Simulation summary

HSE03 predicts that the (100) surface of LaFe2AlO6 in Imm2 (8.4 Å film) has an electron affinity χ of 4.7 eV.
HISS+SOC gives the neutral Se self-interstitial in rhombohedral ordered MgSe0.5Te0.5 in R3m (52-site supercell) a calculated max. energy gap near EF of 2.776 eV and a calculated HOMO-LUMO gap of 2.776 eV.